GeSi2C2Sn [Imm2], +1% uniaxial deformation along [010] | PBEsol | a-axis lattice constant: 3.106 angstrom | cell length b: 11.52 angstrom | c: 4.967 angstrom | density: 5.075 g cm⁻³ | mean nearest-neighbour (NN) spacing: 2.048 angstrom | d_min(Ge–first shell): 2.470 angstrom